DFT results

[PBEsol] (11-20)-oriented hexagonal CuAl2SiN4 surface [P-6m2, #187], film thickness 4.7 Å: workfunction = 4.91 eV
[r2SCAN] WGe2 [I4/mmm], (001) surface, 12.3 Å film: workfunction = 4.59 eV
[PBEsol] (110)-oriented CsCl-type AlRu surface, film thickness 10.6 Å: workfunction = 4.82 eV
[revPBE] Ta2BP, (11-20) surface slab, around 8 Å in thickness, indices relative to the ordered structure's axes: workfunction = 4.27 eV
[PBE+D4] (001)-oriented tetragonal LiAg surface [I41/amd, #141], film thickness 7.5 Å: workfunction = 3.36 eV
[PBEsol] NiSi [Pmmn], (100) surface, 5.9 Å film: workfunction = 4.96 eV; vs lab value: NiSi (Pnma): work function 4.84 eV (approximate value)
[PBEsol] NiFe, (110) film, about 9 Å thick ({100} on the underlying cubic axes): workfunction = 4.67 eV
[PBE+D3(BJ)] (001)-oriented orthorhombic AlCu surface [Pmmn, #59], film thickness 20.7 Å: workfunction = 4.13 eV
[PBEsol] (100)-oriented orthorhombic VMoCo2Si2 surface [Pmn21, #31], film thickness 3.5 Å: workfunction = 4.73 eV
[PBEsol] (001)-oriented B1 AlAs surface, film thickness 10.5 Å: workfunction = 4.89 eV
[PW91] (111)-oriented L12 PtNi3 surface [Pm-3m, #221], film thickness 6.3 Å: workfunction = 4.94 eV
[r2SCAN+rVV10] monoclinic TaMoSe4 [Cm, #8], freestanding sheet, 1L: workfunction = 5.61 eV